Calculated properties

When the 180° domain wall on (110) in polar orthorhombic (Pca21) Hf0.5Zr0.5O2 (with the tetragonal pattern reversed and the polar layers in register, cations ordered in planes that alternate along c) is calculated with r2SCAN+rVV10, the ⟨d(Hf)⟩ in the domain interior is 2.144 angstrom, the ⟨d(Zr)⟩ in the domain interior is 2.160 angstrom, the mean Zr bond length at the domain wall is 2.161 angstrom, the mean Hf bond length at the domain wall is 2.144 angstrom, the average bond distance around Hf in the transition state of domain-wall migration is 2.139 angstrom and the average bond distance around Zr in the transition state of domain-wall migration is 2.168 angstrom.
We ran r2SCAN+rVV10 on the 180° domain wall on (100) in polar orthorhombic (Pca21) HfO2 (with the tetragonal pattern kept and the polar layers in register, at -2% biaxial strain across the polar axis) and found that its ⟨d(Hf)⟩ in the domain interior is 2.125 angstrom, its mean Hf bond length at the domain wall is 2.119 angstrom and its average bond distance around Hf in the transition state of domain-wall migration is 2.127 angstrom.